We ran hybrid DFT (HSE06) on near-interface oxygen vacancy in a-HfO2/a-Al2O3 (z = 0.5 Å into a-Al2O3 (z = 0 at interface 2), bonding neighbors: 2 Al, 1 Hf) (remark: one site in one model; a metastable level; the glass itself may hold the carrier; this method missed its lab check; includes rebonding) and found that its Franck–Condon (vertical) transition level from charge -1 to 0, above E_v of a-HfO2 is 3.59 eV, its E_rel (q: -1 → 0, after the vertical transition) is 1.44 eV and its mass-weighted structural difference between the equilibrium geometries in charge states 0 and -1 is 8.1 amu^½ Å.